Simulation summary

Task: estimate the DD-r2SCANH result for cubic C2 N4 Si1 (Pn-3m).
Answer: calculated widest gap near the Fermi level 7.481 eV and calculated gap between filled and empty levels 7.481 eV

Q: What does HSE06 give for Ir at the Bi position in rhombohedral Bi2Se3 (R-3m) (1 of 14 replaced)?
A: The calculated widest gap near the Fermi level is 0.803 eV and the calculated gap between filled and empty levels is 0.803 eV.
In the lab, undoped Bi2Se3 (rhombohedral, R-3m) shows a band gap of 0.3 eV (single crystal).

Task: estimate the r²SCAN result for the (010) surface of monoclinic Br5 Fr2 Na3 (C2/m) (7.0 Å thin film).
Answer: calculated band gap 4.08 eV

Q: What does SevenNet-0 (machine-learned potential) give for monoclinic Ag2 Cd1 Ge1 Se1 Te3 (Cm) (remark: without LO-TO splitting)?
A: The highest zone-center phonon frequency is 217 cm-1.

Task: estimate the PBEsol result for the (11-20) surface of rhombohedral Cu2 Ga1 Ni1 Sc4 (R-3m) (6.8 Å thin film).
Answer: density of states within about 0.2 eV of the Fermi level 0.878 states/eV per atom

Task: estimate the HSE06 result for the (010) surface of AuSn3Sb (P21/c) (4.5 Å film).
Answer: work function 4.44 eV

Q: What does PBEsol give for neutral antisite Ge on the Sc sublattice (next to 1 As, 2 Ge and 3 Te) in monoclinic As1 Ge1 Sc4 Te2 (P2/m) (calculated in a cell of 32 atoms)?
A: The density of states within about 0.4 eV of the Fermi level is 0.303 states/eV per atom.

Task: estimate the MS2 result for monoclinic Co1 Cu1 S2 (P2_1/m) (remark: doubtful: it includes the strain energy of another functional's geometry).
Answer: formation energy -0.45 eV/atom

Q: What does PBEsol give for the (11-20) surface of Sc4PtAu2Zn (R-3m) (7.0 Å film)?
A: The surface energy is 1.34 J/m2.

Task: estimate the HSE06 result for the (11-20) surface of hexagonal Sc1 Te1 (P6_3/mmc) (6.1 Å thin film).
Answer: work function 3.23 eV

Q: What does HSE06 give for neutral interstitial N in monoclinic O1 Ti5 (C2/c) (calculated in a cell of 36 atoms)?
A: The density of states within about 0.4 eV of the Fermi level is 0.445 states/eV per atom.

Q: What does HSE06 give for Cd2SSe (Cm)?
A: The calculated widest gap near the Fermi level is 1.791 eV and the calculated gap between filled and empty levels is 1.791 eV.

Q: What does BEEF-vdW give for neutral antisite Fe on the Al sublattice (next to 10 Fe) in monoclinic Al5 Fe10 Ga1 (C2) (32 atoms per supercell, pure elements as reference) (remark: doubtful: it includes the strain energy of another functional's geometry)?
A: The formation energy is 1.12 eV.

Q: What does M06-SX give for neutral interstitial O in monoclinic Te4 Tl4 Zr1 (C2/m) (calculated in a cell of 27 atoms)?
A: The calculated widest gap near the Fermi level is 1.569 eV and the calculated gap between filled and empty levels is 1.569 eV.

Task: estimate the mBEEF result for the (010) surface of monoclinic Cd1 Mg1 Te3 Zn1 (Cm) (6.7 Å thin film).
Answer: electron affinity 3.46 eV

Q: What does r2SCAN+D3(BJ) give for a neutral S vacancy defect (site 3 of 7) in trigonal S7 Sn3 Te1 Zr1 (P3m1) (36 atoms per supercell, pure elements as reference)?
A: The formation energy is 1.86 eV.

Task: estimate the TM result for monoclinic Co3 Mo1 Pt4 W1 (Cm).
Answer: net magnetic moment 0.37 μB/atom

Task: estimate the HSE06 result for wurtzite-stannite Cu2ZnGeS4 (Pmn21).
Answer: formation energy -0.57 eV/atom

Task: estimate the HSE06 result for tetragonal Al3 Co1 Ru2 (I4/mmm).
Answer: density of states within about 0.4 eV of the Fermi level 0.356 states/eV per atom, shear modulus (Hill average) 135.2 GPa, Young's modulus (Hill average) 335.4 GPa, elastic constant C11 399.5 GPa, elastic constant C12 118.9 GPa and elastic constant C13 126.6 GPa

Task: estimate the HSE06 result for neutral antisite Ir on the Zr sublattice in trigonal Ga5 Ir1 Zr3 (P31m) (27 atoms per supercell, pure elements as reference) (remark: doubtful: it includes the strain energy of another functional's geometry).
Answer: formation energy 2.44 eV

Task: estimate the PET-OMat-S (machine-learned potential) result for Ir at the Mn position in Heusler MnCo2Si (1 of 8 replaced).
Answer: substitution energy 1.80 eV

Task: estimate the HSE06 result for neutral antisite Al on the As sublattice in orthorhombic Al2 As1 Ga2 P3 (Cmm2) (calculated in a cell of 32 atoms).
Answer: calculated gap between filled and empty levels 0.159 eV, net spin moment of the cell 2 μB and largest spin moment on one atom 0.297 μB

Task: estimate the HSE06 result for N at the O position (next to 1 Ti and 2 W) in tetragonal Hf1 O8 Ti2 W1 (P-4m2) (doped with 6.25% nitrogen) (remark: doubtful: the cell isn't fully relaxed).
Answer: density of states within about 0.4 eV of the Fermi level 0.070 states/eV per atom

Q: What does r²SCAN give for orthorhombic Cu2 O2 Sc1 Se1 Te1 Y1 (Imm2)?
A: The formation energy is -2.02 eV/atom.